Formula & Symmetry & Method & Result \\
\hline
Cd3Cs2SiAs4 & C222 & r²SCAN+rVV10 shifted to the HSE06 gap & refractive index in the long-wavelength limit 3.00; ε_inf 8.97; 589 nm refractive index 3.70; long-wavelength birefringence 0.327; birefringence at a wavelength of 589 nm 0.941; direct absorption onset at α = 1 μm⁻¹ 1.57 eV \\
Lu3SnC & Pm-3m & r2SCAN meta-GGA & partial DOS of Lu 5d states at EF per eV and Lu atom 0.62; partial DOS of Lu 4f states at EF per eV and Lu atom 0.002; partial DOS of Sn 5s states at EF per eV and Sn atom 0.006; partial DOS of Sn 5p states at EF per eV and Sn atom 0.028; partial DOS of C 2p states at EF per eV and C atom 0.042 \\
Lu3Pd5 & Cmcm & r2SCAN meta-GGA & free-carrier plasma energy without interband screening 3.86 eV; minimum unscreened ħω_p over polarizations 3.09 eV; lowest bulk plasmon energy 11.58 eV; LSPR quality factor −ε′/ε″ (λ = 633 nm) 0.11; solar absorptivity of the opaque material 43 %; VLT (10 nm film) 30 % \\
Al2La8Ge & C2/m & r2SCAN meta-GGA & Ge 4s electron count per atom (filled states) 1.3; germanium 4s band centre (filled states only, Fermi level at zero) -8.13 eV; Ge 4p electron count per atom (filled states) 2.8; germanium 4p band centre (filled states only, Fermi level at zero) -2.10 eV \\